DFT results

Within PBE0-D3(BJ)//ωB97X-D3(BJ), electron-impact ion-pair formation from gas-phase AlH2(OSiH3) yielding AlH2⁺ and SiH3O⁻ (remark: not checked against measurements) is found to have a thermochemical threshold at 0 K of 9.70 eV.
the gas-phase ion-pair formation e⁻ + Zr(tBu)Cl3 → ZrCl3⁻ + tBu⁺ + e⁻ was studied in r²SCAN-D4//ωB97X-D3(BJ) (remark: not checked against measurements; a ground state's spin is unsure), where its thermochemical threshold at 0 K equals 7.92 eV.
the gas-phase dissociative ionization e⁻ + nPr → C2H4⁺ + CH3 + 2 e⁻ (parent molecule: propyl radical) was studied in ωB97M-V//ωB97X-D3(BJ) (remark: not checked against measurements), where its thermochemical threshold at 0 K equals 11.25 eV.
Within PBE0-D3(BJ)//ωB97X-D3(BJ), dissociative ionization of gaseous SiH2FCl into SiHFCl + H⁺ + 2 e⁻ by electron impact (remark: not checked against measurements) is found to have a thermochemical threshold at 0 K of 17.41 eV.